Calculated properties

tetragonal Pt₂CoAl₃ in P4/mmm, tetragonal by DFT-LDA → mean density of states in a window of roughly ±0.2 eV centred on E_F 0.551 states/eV per atom